Computed values

LiTiZr₂O₆ (No. 87) by DFT-PBEsol => density of states within about 0.2 eV of the Fermi level 0.293 states/eV per atom
Ta4Ga3Al (Pmm2) by optB86b-vdW => density of states within about 0.2 eV of the Fermi level 0.235 states/eV per atom
LiYbCd (No. 187) by DFT-HSE06 => density of states within about 0.2 eV of the Fermi level 0.525 states/eV per atom
TiMo₅Ir₂ (No. 115) by DFT (LDA) => density of states within about 0.2 eV of the Fermi level 1.035 states/eV per atom
Sn₂Zr₂O (No. 123) by DFT-PBEsol => density of states within about 0.2 eV of the Fermi level 0.727 states/eV per atom
Ir2Co2RhAl5 (C2/m) by DFT-PBEsol => density of states within about 0.2 eV of the Fermi level 0.427 states/eV per atom
Nb₂Ir₂In (No. 127) by DFT-PBEsol => density of states within about 0.2 eV of the Fermi level 0.562 states/eV per atom
Sc6TeSe (Amm2) by DFT-PBEsol => density of states within about 0.2 eV of the Fermi level 1.131 states/eV per atom
Ti₂TaFe (No. 123) by DFT-PBEsol => density of states within about 0.2 eV of the Fermi level 0.829 states/eV per atom, mean Fermi velocity 3.426 10⁵ m/s
InBi₃Se₂Te₄ (No. 44) by DFT-PBEsol => density of states within about 0.2 eV of the Fermi level 0.557 states/eV per atom
Ag₂TeS (No. 36) by DFT-PBEsol => density of states within about 0.2 eV of the Fermi level 0.161 states/eV per atom, shear modulus (Hill average) 12.14 GPa, Young's modulus (Hill average) 34.00 GPa, Poisson's ratio (Hill average) 0.400, longitudinal speed of sound in a polycrystal 3.319 km/s, transverse speed of sound in a polycrystal 1.356 km/s
FeCo5Zn2 (I4/mmm) by DFT-PBEsol => density of states within about 0.2 eV of the Fermi level 0.817 states/eV per atom, spin polarisation near the Fermi level -52.56 %, largest spin moment on one atom 2.582 μB, magnetocrystalline anisotropy (positive for an easy axis) 0.024 meV/atom, magnetocrystalline anisotropy per volume (positive for an easy axis) 0.351 MJ/m³, orbital moment of the most magnetic element 0.048 μB
Nb₂Ge (No. 140) by DFT-r2SCAN => density of states within about 0.2 eV of the Fermi level 0.651 states/eV per atom
BaBiO₃ (No. 221), at 8 GPa by LAK => density of states within about 0.2 eV of the Fermi level 0.143 states/eV per atom
Cr₂Ga (No. 140) by DFT-r2SCAN (remark: doubtful: it relaxed to a cell whose proportions differ from the given one's by over 8%) => density of states within about 0.2 eV of the Fermi level 0.622 states/eV per atom
MgZrHg (No. 129), on the lattice of MgZrZn by DFT-HSE06 => density of states within about 0.2 eV of the Fermi level 0.433 states/eV per atom
MgSn₂As₂ (No. 166) by DFT-r2SCAN => density of states within about 0.2 eV of the Fermi level 0.238 states/eV per atom, shear modulus (Hill average) 30.21 GPa, Young's modulus (Hill average) 75.65 GPa, elastic constant C11 102.3 GPa, elastic constant C12 39.47 GPa, elastic constant C13 28.26 GPa
PtAgRu₆ (No. 123), on the lattice of PtAgCu6 by r2SCAN+SOC => density of states within about 0.2 eV of the Fermi level 1.059 states/eV per atom
Pd5Al3 (Cmmm) by SCAN+rVV10 => density of states within about 0.2 eV of the Fermi level 0.331 states/eV per atom
ScNi₂Ga₇ (No. 139) by vdW-DF3-opt1 => density of states within about 0.2 eV of the Fermi level 0.288 states/eV per atom
MnFe₂Al₃ (No. 65), at 4 GPa by WC => density of states within about 0.2 eV of the Fermi level 0.921 states/eV per atom, spin polarisation near the Fermi level -68.82 %, largest spin moment on one atom 2.060 μB
Ta₄Ni (No. 87), on the lattice of Ta4Pd by DFT-PBEsol => density of states within about 0.2 eV of the Fermi level 1.125 states/eV per atom
TiMn₂Se₆ (No. 164), at 4 GPa by rev-vdW-DF2 => density of states within about 0.2 eV of the Fermi level 0.513 states/eV per atom, spin polarisation near the Fermi level -32.64 %, largest spin moment on one atom 2.644 μB
Ca₂Cd₃Cu₂ (No. 12), -0.8% biaxial strain in the (001) plane by BLYP => density of states within about 0.2 eV of the Fermi level 0.446 states/eV per atom
ZrPdPtTl (No. 216) by DFT-HSE06 => density of states within about 0.2 eV of the Fermi level 0.494 states/eV per atom, mean Fermi velocity 6.000 10⁵ m/s
Hg₂PoTe (No. 123), +2% uniaxial strain along [110] by DFT (LDA) => density of states within about 0.2 eV of the Fermi level 0.571 states/eV per atom, mean Fermi velocity 7.704 10⁵ m/s, energy relative to the unstrained cell 4.150 meV/atom, uniaxial stress, positive in tension 2.183 GPa
V₂FeNi₃ (No. 123) by LDA+SOC => density of states within about 0.2 eV of the Fermi level 0.904 states/eV per atom, largest spin moment on one atom 2.264 μB, largest orbital moment on one atom, in size 0.052 μB
Ga₄SbBi₃ (No. 215) by WC => density of states within about 0.2 eV of the Fermi level 0.080 states/eV per atom
GaIn4AsBi4 (R3m) by DFT-r2SCAN => density of states within about 0.2 eV of the Fermi level 0.120 states/eV per atom
Ti₄MnAg₃ (No. 123) by DFT (LDA) => density of states within about 0.2 eV of the Fermi level 1.004 states/eV per atom, largest spin moment on one atom 0.000 μB
SrAu₄Bi₄ (No. 87) by PBEsol+D3(BJ) => density of states within about 0.2 eV of the Fermi level 0.318 states/eV per atom
CrCo₃ (No. 139), -0.5% biaxial strain in the (001) plane by DFT-PBEsol (remark: doubtful) => density of states within about 0.2 eV of the Fermi level 1.251 states/eV per atom, mean Fermi velocity 2.442 10⁵ m/s, spin polarisation near the Fermi level -20.08 %, largest spin moment on one atom 0.941 μB, energy relative to the unstrained cell 0.678 meV/atom, mean in-plane stress, positive in tension -1.988 GPa